formula	symmetry	system	theory	work function φ [eV]
(10-10)-oriented Hf3Pt2NiAl3 surface	P-62m, no. 189	d_slab = 18.3 Å	HSEsol	4.17